formula; symmetry; functional; hole effective mass along [100] [m_0]
Fe5Ti3O12; P1, no. 1; r2SCAN+U; 10